r²SCAN gives Fr2CuCl5 (space group P4/mmm) a volume of 34.4 Å³ per atom.
PET-OMAD-S (machine-learned potential) predicts that Pt3HgIn2 (space group P4/mmm) (+4.5% biaxial strain in the (001) plane) has a volume of 17.4 Å³ per atom.